Q: What does revPBE give for ordered WTiSi1.5Ge0.5 (No. 25)?
A: The V/N is 15.3 Å3/atom.